DFT results

LDA predicts that HfTiV2O8 (hafnium titanium vanadium oxide) [Imm2] (+0.8% biaxial strain in the (001) plane) has a longest distance from V to its first shell of neighbours of 1.981 Å and a strain normal to the (001) plane of -0.600 %. GGA-PBEsol predicts that Ta3VO10 (tantalum vanadium oxide) [Pm] (at 5 GPa) has a longest distance from V to its first shell of neighbours of 2.021 Å and a change in volume of -2.356 %. GGA-PBE gives TaVO5 [Pm] (at 15 GPa) a longest distance from V to its first shell of neighbours of 1.684 Å and a change in volume of -14.27 %. PBE+D3(BJ) gives VSnSe4 (vanadium tin selenide) [P2/m] (+3.6% uniaxial strain along [001]) a longest distance from V to its first shell of neighbours of 2.515 Å and a mean transverse strain of -1.309 %. GGA-PBEsol predicts that Ti3VO8 (titanium vanadium oxide) [C222] (-3% uniaxial strain along [100]) has a longest distance from V to its first shell of neighbours of 1.955 Å and a mean transverse strain of 1.350 %. GGA-PBEsol predicts that Hf2TiVO8 [Cm] (+2.4% biaxial strain in the (001) plane) has a longest distance from V to its first shell of neighbours of 1.665 Å and a strain normal to the (001) plane of -1.331 %. GGA-PBEsol gives V3Mn3Sn2 intermetallic [Pm] (at 7.5 GPa) a longest distance from V to its first shell of neighbours of 3.075 Å and a change in volume of -4.715 %. GGA-PBEsol gives ZrTiV2O8 (zirconium titanium vanadium oxide) [C222] a longest distance from V to its first shell of neighbours of 1.934 Å. GGA-PBE predicts that VRuO4 [Cmmm] (+1% biaxial strain in the (001) plane) has a longest distance from V to its first shell of neighbours of 1.923 Å and a strain normal to the (001) plane of -0.938 %. GGA-PBEsol predicts that VPtNi intermetallic [Imm2] (+2% uniaxial strain along [100]) has a longest distance from V to its first shell of neighbours of 2.731 Å and a mean transverse strain of -0.636 %. LDA predicts that TaV2W3 intermetallic [Cmmm] (+0.75% uniaxial strain along [100]) has a longest distance from V to its first shell of neighbours of 3.124 Å and a mean transverse strain of -0.260 %. PBE+D3(BJ) predicts that ScVAs3I3 [Pm] (+1.2% biaxial strain in the (001) plane) has a longest distance from V to its first shell of neighbours of 3.005 Å and a strain normal to the (001) plane of -1.065 %. r²SCAN predicts that Zr2TiVSi4 [Pmm2] (at 6 GPa) has a longest distance from V to its first shell of neighbours of 2.522 Å and a change in volume of -4.117 %. r²SCAN predicts that TiVGa5 intermetallic [Pmc2_1] (-1% biaxial strain in the (010) plane) has a longest distance from V to its first shell of neighbours of 2.734 Å and a strain normal to the (010) plane of 0.546 %. GGA-PBE predicts that TaVN2 (tantalum vanadium nitride) [Imm2] (-4.5% uniaxial strain along [010]) has a longest distance from V to its first shell of neighbours of 2.190 Å and a mean transverse strain of 0.846 %. GGA-PBEsol predicts that TiVO4 (titanium vanadium oxide) [Cmmm] has a longest distance from V to its first shell of neighbours of 1.934 Å. GGA-PBEsol predicts that MgSc2V2Cd intermetallic [Cmmm] has a longest distance from V to its first shell of neighbours of 2.889 Å. LDA gives HfTi2VO8 (hafnium titanium vanadium oxide) [P2] (-1% uniaxial strain along [010]) a longest distance from V to its first shell of neighbours of 1.927 Å and a mean transverse strain of 0.449 %. r²SCAN gives Ti3VSi2Ge2 [Pmmm] (-0.8% biaxial strain in the (001) plane) a longest distance from V to its first shell of neighbours of 2.882 Å. GGA-PBE gives MoVC2 (molybdenum vanadium carbide) [Pmma] (+1.5% biaxial strain in the (010) plane) a longest distance from V to its first shell of neighbours of 2.163 Å and a strain normal to the (010) plane of -0.938 %. r²SCAN gives β-zinc pyrovanadate (-1.2% uniaxial strain along [100]) a longest distance from V to its first shell of neighbours of 1.760 Å and a mean transverse strain of 0.405 %. GGA-PBEsol gives TiV2NbO8 (titanium vanadium niobium oxide) [Pmmm] a longest distance from V to its first shell of neighbours of 1.982 Å. GGA-PBEsol predicts that NiV2O6 [P-1] (+2% uniaxial strain along [001]) has a longest distance from V to its first shell of neighbours of 2.001 Å and a mean transverse strain of -0.522 %. PBE+D3(BJ) predicts that VSnS4 (vanadium tin sulfide) [P2/m] (-1.6% uniaxial strain along [001]) has a longest distance from V to its first shell of neighbours of 2.396 Å and a mean transverse strain of 0.530 %. GGA-PBEsol predicts that FeVO4 [Cmcm] has a longest distance from V to its first shell of neighbours of 1.771 Å. r²SCAN predicts that Zr2WVO8 (zirconium tungsten vanadium oxide) [Cmmm] (-0.5% biaxial strain in the (001) plane) has a longest distance from V to its first shell of neighbours of 2.154 Å and a strain normal to the (001) plane of 0.356 %. GGA-PBE predicts that MnP-type vanadium monoarsenide (+2% biaxial strain in the (010) plane) has a longest distance from V to its first shell of neighbours of 3.111 Å and a strain normal to the (010) plane of -1.933 %. GGA-PBE gives ScVSi2 (scandium vanadium silicide) [Pmma] (at 7.5 GPa) a longest distance from V to its first shell of neighbours of 2.575 Å and a change in volume of -5.626 %. GGA-PBEsol gives ZnV2O6 [C2] (+1% uniaxial strain along [001]) a longest distance from V to its first shell of neighbours of 1.662 Å. r²SCAN predicts that ZrVP (zirconium vanadium phosphide) [Pnma] (-1.5% biaxial strain in the (100) plane) has a longest distance from V to its first shell of neighbours of 2.594 Å and a strain normal to the (100) plane of 1.138 %. GGA-PBEsol gives copper(II) metavanadate [P-1] (+1.5% biaxial strain in the (010) plane) a longest distance from V to its first shell of neighbours of 1.983 Å. r²SCAN gives Ta2NbVO10 (tantalum niobium vanadium oxide) [Pm] (+1% uniaxial strain along [100]) a longest distance from V to its first shell of neighbours of 2.034 Å and a mean transverse strain of -0.179 %.